According to r2SCAN meta-GGA, amorphous W58B29Fe13 (remark: a learned potential made the glass) has a mass density (ρ) of 15.38 g/cm3, a CN_avg of 11.7, an average distance between bonded atoms of 2.612 angstrom and an energy of formation from the elements of 0.118 eV atom⁻¹.

At the r2SCAN+rVV10 level, a-Si$_{20.4}$Al$_{12.6}$P$_{2.1}$O$_{64.9}$ (remark: a learned potential made the glass) shows a mass density (ρ) of 2.438 g/cm3, an elastic modulus (E) of 77.2 GPa, a mean coordination of the cations of 4.05, an average distance between bonded atoms of 1.667 angstrom and an energy of formation from the elements of -2.97 eV atom⁻¹.

According to r2SCAN with HSE06's shift, a-Ti$_{13.4}$Ta$_{8.9}$Hf$_{6.4}$Si$_{3.2}$O$_{68.2}$ (remark: a learned potential made the glass) has a computed Tauc gap of 4.32 eV and a refractive index n at λ = 633 nm of 2.148.

According to r2SCAN with HSE06's shift, amorphous Ta76Sc24 oxide (remark: a learned potential made the glass) has a computed Tauc gap of 4.57 eV and a refractive index n at λ = 633 nm of 2.144.

At the r2SCAN meta-GGA level, a-In$_{13.6}$Si$_{9.5}$Sn$_{7.3}$Ga$_{6.2}$O$_{63.4}$ (remark: a learned potential made the glass) shows an ε$_{s}$ of 11.4.

At the r2SCAN with HSE06's shift level, a-Ge$_{24.6}$Ba$_{5.9}$Nb$_{4.2}$O$_{65.4}$ (remark: a learned potential made the glass) shows a computed Tauc gap of 4.76 eV and a refractive index n at λ = 633 nm of 1.780.

According to r2SCAN with HSE06's shift, a-Hf$_{20.6}$Al$_{12.8}$Zr$_{2.1}$O$_{64.5}$ (remark: a learned potential made the glass) has a computed Tauc gap of 5.57 eV and a refractive index n at λ = 633 nm of 1.977.

At the r2SCAN meta-GGA level, a-Si$_{17.4}$Al$_{10.8}$Sr$_{10.4}$O$_{61.4}$ (remark: a learned potential made the glass) shows a form. energy of -3.123 eV atom⁻¹.

According to r2SCAN meta-GGA, a-Si$_{18.5}$La$_{11.3}$Y$_{6.5}$O$_{63.7}$ (remark: a learned potential made the glass) has a form. energy of -3.345 eV atom⁻¹.

At the r2SCAN+rVV10 level, amorphous Hf75Sc25 oxynitride with 8% N (remark: a learned potential made the glass) shows a mass density (ρ) of 8.443 g/cm3, an elastic modulus (E) of 158 GPa, a mean coordination of the cations of 6.31, an average distance between bonded atoms of 2.112 angstrom and an energy of formation from the elements of -3.58 eV atom⁻¹.

According to r2SCAN with HSE06's shift, amorphous germanium-arsenic-tellurium-selenium (27 at.% Ge, 10 at.% As, 24 at.% Te and 39 at.% Se) (remark: a learned potential made the glass) has a refractive index n at λ = 1550 nm of 3.104.

According to r2SCAN with HSE06's shift, amorphous Ge44Si21Te23Se12 (remark: a learned potential made the glass) has a refractive index n at λ = 1550 nm of 4.089.

At the r2SCAN meta-GGA level, a-Hf$_{14.5}$Al$_{12.2}$Y$_{10.4}$O$_{62.9}$ (remark: a learned potential made the glass) shows an ε$_{s}$ of 15.3.

According to r2SCAN meta-GGA, amorphous Sn58Zn22Hf14Ga6 oxide (remark: a learned potential made the glass) has an ε$_{s}$ of 14.9.

According to r2SCAN with HSE06's shift, amorphous germanium-antimony-tellurium-selenium (22 at.% Ge, 5 at.% Sb, 49 at.% Te and 24 at.% Se) (remark: a learned potential made the glass) has a refractive index n at λ = 1550 nm of 3.696.

According to r2SCAN+rVV10, a-Sn$_{23.9}$Ga$_{11.3}$O$_{64.8}$ (remark: a learned potential made the glass) has a mass density (ρ) of 6.179 g/cm3, an elastic modulus (E) of 124 GPa, a mean coordination of the cations of 5.54, an average distance between bonded atoms of 2.020 angstrom and an energy of formation from the elements of -1.80 eV atom⁻¹.

According to r2SCAN meta-GGA, a-In$_{20.2}$Zn$_{11.3}$Sn$_{8.9}$O$_{59.5}$ (remark: a learned potential made the glass) has an ε$_{s}$ of 14.8.

According to r2SCAN with HSE06's shift, a-Si$_{30.2}$Y$_{3.7}$O$_{66}$ (remark: a learned potential made the glass) has a computed Tauc gap of 6.63 eV and a refractive index n at λ = 633 nm of 1.521.

According to r2SCAN+rVV10, a-Si$_{19.7}$P$_{6.8}$La$_{4.1}$Ca$_{3.4}$O$_{66}$ (remark: a learned potential made the glass) has a mass density (ρ) of 2.992 g/cm3, an elastic modulus (E) of 59.1 GPa, a mean coordination of the cations of 4.50, an average distance between bonded atoms of 1.862 angstrom and an energy of formation from the elements of -2.99 eV atom⁻¹.

According to r2SCAN meta-GGA, a-In$_{19.6}$Zn$_{7.8}$Ge$_{5.9}$Si$_{5.9}$O$_{60.8}$ (remark: a learned potential made the glass) has an ε$_{s}$ of 13.0.

According to r2SCAN meta-GGA, a-Al$_{24.8}$Si$_{9.9}$Ca$_{6.6}$O$_{48.7}$N$_{10}$ (remark: a learned potential made the glass) has an ε$_{s}$ of 9.54.

At the r2SCAN+rVV10 level, amorphous germanium-antimony-tellurium (21 at.% Ge, 20 at.% Sb and 59 at.% Te) (remark: a learned potential made the glass) shows a mass density (ρ) of 5.654 g/cm3, an elastic modulus (E) of 21.0 GPa, a CN_avg of 2.73, an average distance between bonded atoms of 2.807 angstrom and an energy of formation from the elements of 0.0348 eV atom⁻¹.

According to r2SCAN meta-GGA, a-Ti$_{22.3}$Ge$_{11}$O$_{66.7}$ (remark: a learned potential made the glass) has an ε$_{s}$ of 15.3.

At the r2SCAN+rVV10 level, amorphous Al71Si16Ba8Sr5 oxide (remark: a learned potential made the glass) shows a mass density (ρ) of 3.284 g/cm3, an elastic modulus (E) of 104 GPa, a mean coordination of the cations of 4.75, an average distance between bonded atoms of 1.972 angstrom and an energy of formation from the elements of -3.20 eV atom⁻¹.